First-principles data

GGA-PBEsol predicts that the band of the Hf-Cl stretch of Cl bonded to Hf (one mode per cell) at the reacting site after the step HfCl4 → HfCl3* + Cl* on bare Rh(111) (1.0 nm² cell) (remark: not checked against measurements; the product may have lower forms) has an infrared intensity (per cell, field normal to the surface) of 21 km/mol. rev-vdW-DF2 predicts that TaCp adsorbed on Si-terminated TaSi2(10-12) precovered with 15.7 Si per nm² (1.53 nm² cell) (remark: this method missed its lab check on clean surfaces; the layer has a lower arrangement that the search missed; the layer is metastable) has a formation energy (against Ta(s), CH4(g) and H2(g)) of 3.41 eV and a change in adsorption energy from the clean surface (positive if weaker) of -0.18 eV. HSE predicts that the Ca_Al–Hf_Al pair in alpha-Al2O3 in R-3c, no. 167 (charge -1, spin 1/2, about C3 symmetry, nucleus: Al with 6 O at 1.81 to 2.01 Å, 2.9 Å from the atom with the most spin, mean of 3 alike) (remark: the isotropic part lacks core polarization) has an isotropic ²⁷Al hyperfine coupling a of 9.71 MHz and an axial ²⁷Al hyperfine coupling b (A∥ = a + 2b) of 0.48 MHz. r²SCAN gives an H atom (of a hydroxyl; nearest O at 1.002 and 1.60 Å; its O has Ga at 1.85 Å (which has 4 O), Zn at 2.00 Å (4 O), Zn at 2.32 Å (5 O)) at interstitial H (charge +1; as a hydroxyl; nearest metals Zn at 2.2 Å, Ga at 2.5 Å, Zn at 2.5 Å, Zn at 2.9 Å and Ga at 3.0 Å) in amorphous gallium-zinc oxide (1:2 Ga:Zn) (remark: such values missed their lab check, which had only other elements; a learned potential made the glass) a quadrupole coupling C_Q of ²H of 0.187 MHz and a field-gradient asymmetry η of 0.08. r2SCAN+rVV10 gives Mg and Sn co-doped wurtzite GaN (12.5% and 12.5% of cation sites, respectively) (stress-free, one quasi-random Ga36Mg6Sn6N48 cell) (remark: not checked against measurements) a longitudinal sound speed along c at open circuit of 7.62 km/s. ωB97M-V/SMD//B3LYP-D4 with no outer waters gives the aqueous conversion of [Cu(H2P2O7)(H2O)2]⁻ (distorted T-shaped, singlet, ligand bound by 1 phosphoryl O, protonated at phosphoryl O ×2) to [Cu(H2P2O7)(H2O)]⁻ (T-shaped, singlet, ligand bound by 2 phosphoryl O, protonated at phosphoryl O ×2) (balanced by liquid water; ligand, in any protonation state: pyrophosphate) (remark: not checked against measurements) a standard Gibbs energy change at 25 °C of -9.8 kJ/mol. RPBE//rev-vdW-DF2 predicts that the reaction Cu(acac)* → Cu* + acac* on Al/Cu-terminated θ-CuAl2(101) (acac: acetylacetonate) (remark: this method puts whole depositions too far uphill) has a reaction energy (each species adsorbed separately) of -0.24 eV. HSE gives Ag_Hf in monoclinic HfO2 in P21/c, no. 14 (charge -2, spin 1/2, about C1 symmetry, nucleus: O with 2 Hf at 1.99 to 2.06 Å and 1 Ag at 2.06 Å, 2.06 Å from the atom with the most spin) a net p spin on the atom (in its PAW sphere) of 0.117 electrons. r2SCAN+rVV10 predicts that wurtzite Al0.67Sc0.33N alloyed with Si at 2.08% of the metal sites and C at 2.08% of the non-metal sites (stress-free, one quasi-random Al31Sc16SiCN47 cell, uniform polarization reversal through the layered hexagonal structure) has a mean travel of the anions relative to the cations of 1.038 Å and an effective charge of an anion over its travel of -3.04 e. r2SCAN+rVV10 predicts that Zr(NMe2)4 adsorbed on Si0.5Ge0.5(100)-(2×1), with one Cl on each dimer atom (coverage 0.82 per nm², intact) (remark: the gap nearly closes, so it's sensitive to the cell and method; one random arrangement of the alloy; at best metastable, as a reacted form is lower in r2SCAN+rVV10) has a shortest nonbonded distance from adsorbate Zr to surface Cl of 4.08 Å and a largest change in Zr-N bond length on adsorption of 0.015 Å. r²SCAN gives an O vacancy with added 2 F near the interface of amorphous SiO2 on amorphous InGaZnO4 (1.3 Å into the amorphous InGaZnO4 from interface 1) (remark: one site in one model; a lower structure may be missing; its depth differs with its charge; not checked against measurements) a binding energy (positive if bound) relative to 2 separate atoms of interstitial F 5.1 Å into the amorphous InGaZnO4 (Fermi level at the VBM of amorphous InGaZnO4) of 2.12 eV. PBEsol (partly with r2SCAN force constants) + T-matrix and Boltzmann transport gives Zn_Si in 4H-SiC (4H polytype, hexagonal (h) Si site, charge -1, 1 unpaired electron, no free-carrier scattering, 1e20 defects/cm³, averaged over directions) (remark: the same calculation in r2SCAN missed its lab check on dopants that give free carriers; leaves out scattering by the defect's spin or reorientation; rough, as its electronic state depends on the k-points; sensitive to a small gap between the defect's levels) a lattice thermal conductivity at 300 K (with only the defect's mass change) of 240 W/(m K). HSE06 on r2SCAN geometries gives an In atom (with a share of the trapped electrons; neighbours O at 2.09, 2.18, 2.19 and 2.33 Å; nearest metal Ga at 2.96 Å; 1.95 Å from the defect) at an O vacancy (charge 0; the missing O was bonded to 3 In and 1 Ga; nearest metals Ga at 1.8 Å, In at 2.0 Å, In at 2.0 Å, In at 2.8 Å and In at 3.6 Å) in amorphous In-Ga oxide (In:Ga = 1:2) (remark: such values missed their lab check, which had only other elements; a learned potential made the glass) a quadrupole coupling C_Q of ¹¹⁵In of 210 MHz and a field-gradient asymmetry η of 0.86. binary-encounter-Bethe (BEB) theory on G0W0 levels//ωB97X-D3(BJ) gives gaseous InMe2(SH) (name: dimethyl(sulfanyl)indium) (remark: not checked against measurements) a total electron-impact ionization cross section at 70 eV of 15.4 Å², a total electron-impact ionization cross section at 100 eV of 14.8 Å², a total electron-impact ionization cross section at 200 eV of 11.6 Å², a total electron-impact ionization cross section at 500 eV of 6.84 Å² and a total electron-impact ionization cross section at 1000 eV of 4.17 Å². LAK with a full core hole on r2SCAN geometries gives an O atom (of a hydroxyl; neighbours Ga at 1.98 Å (which has 4 O), In at 2.24 Å (5 O), In at 2.31 Å (6 O); H at 1.031 Å; 1.03 Å from the defect) at interstitial H (charge +1; as a hydroxyl; nearest metals In at 2.6 Å, In at 2.7 Å, Ga at 2.7 Å, In at 2.8 Å and In at 3.0 Å) in amorphous 2:1:2 indium-gallium-zinc oxide (remark: such values missed their lab check; a learned potential made the glass) a shift of the onset of the O K-edge absorption (relative to the same atom without the defect) of 1.51 eV and a shift of the centroid of the O K-edge absorption (relative to the same atom without the defect) of 1.12 eV. HSE gives a Ga vacancy near the interface of HfO2 on GaN(0001) (3.5 Å into the GaN from interface 1, the Ga face, (0001), of GaN against HfO2, at a site bonded to 4 N) (remark: one site in one model; the defect moves or rebonds away from this site; includes a wider rearrangement of the stack; this method missed its lab check) an effective correlation energy U (charge +2) of 1.04 eV. GGA-PBEsol predicts that the band of the rock of CH3 bonded to Al and Ir (the higher in wavenumber of 2 such; one mode per cell) at the reacting site before the step Cl* + AlMe2* → AlMe2Cl (earlier: AlMe2Cl monomer dissociates at its bond to Cl) on Ir(111) with no preadsorbed species (1.0 nm² cell) (remark: not checked against measurements) has an infrared intensity (per cell, field normal to the surface) of 0.1 km/mol. B3LYP-D4/C-PCM predicts that the second saddle point along the reaction coordinate for Si–Ge cleavage by OH⁻ in water (SiGe modeled as a Si(GeH3)(OH)2-GeH3 cluster) (1 further explicit water, etchant at 1 mol/L, associative path; at this point: Si-Ge breaks) has a Si-Ge distance (bond to the leaving group) of 2.913 Å and a magnitude of the imaginary frequency of 66 cm-1. ωB97X-D3(BJ) predicts that the gas-phase ligand exchange Ni(tmeda)Cl2 + SiH2I2 → Ni(tmeda)ClI + SiH2ClI (tmeda: tetramethylethylenediamine) has a reaction entropy at 298 K and 1 bar of 6.3 J/(mol K) and a zero-point contribution to the reaction enthalpy of 1.3 kJ/mol. r²SCAN predicts that C interstitial near the nitrided SiO2–4H-SiC(11-20) interface (0.9 Å into the 4H-SiC from interface 2, bonded to 1 C + 2 Si at charge +2, bonded to 4 Si at charge -2, Fermi level at the VBM of 4H-SiC, against graphite) (remark: one site in one model; the defect moves or rebonds away from this site; not checked against measurements) has a formation energy (charge +1) of 4.02 eV and a formation energy (charge 0) of 4.84 eV. rev-vdW-DF2 on r2SCAN+rVV10 geometries gives one H2O molecule in amorphous Hf2Si2O5N2 network (at one cell's bottleneck, centred 1.69 Å from the nearest atom of the undisturbed glass, closest contact H to O 1.40 Å) (remark: not checked against measurements; a learned potential made the glass; bonds of the glass change; for the intact gas, which may also react with the glass; the gas reacts beyond the saddle; a lower path may be missing) a barrier to permeation (highest point of the easiest path through the glass, relative to the free gas) of 2.65 eV and a barrier to diffusion (highest point of the easiest path through the glass, relative to the lowest site) of 4.28 eV. rev-vdW-DF2 gives an ordered monolayer of the phosphonic acid C12H27O3P (R-PO(OH)2 → RPO3H* + ½ H2, R = dodecyl) on bare (110)-oriented copper surface (remark: not checked against measurements; a thicker slab binds a little more weakly; a small difference, which magnifies errors) a reaction energy per added molecule (on going from 3.19 to 3.72 per nm², negative if favourable) of -3.7 eV and a reaction energy per added molecule (on going from 3.72 to 4.46 per nm², negative if favourable) of -3.3 eV. HSE06 on r2SCAN geometries predicts that an In atom (bonded to 4 O and 1 H; to 5 O without the defect; 2.18 Å from the defect) at an O vacancy holding two H (charge +2; as one H on metal and a hydroxyl; the missing O was bonded to 2 In and 1 Zn; nearest metals Zn at 1.8 Å, In at 2.2 Å, In at 2.5 Å, In at 3.4 Å and In at 3.4 Å) in amorphous indium-zinc oxide (5:1 In:Zn) (remark: such values missed their lab check, which had only other elements; a learned potential made the glass) has a quadrupole coupling C_Q of ¹¹⁵In of -265 MHz. ωB97X-V predicts that the product complex of the gas-phase ligand exchange MnCp2 + AlCl3 → MnCpCl + AlCpCl2 (sextet) has a Mn-C distance (bond that the reaction breaks) of 5.01 Å, a Mn-C Mayer bond order (bond that the reaction breaks) of 0.00, a Al-Cl distance (bond that the reaction breaks) of 2.26 Å, a Al-Cl Mayer bond order (bond that the reaction breaks) of 0.76, a Mn-Cl distance (bond that the reaction forms) of 2.57 Å and a Mn-Cl Mayer bond order (bond that the reaction forms) of 0.37.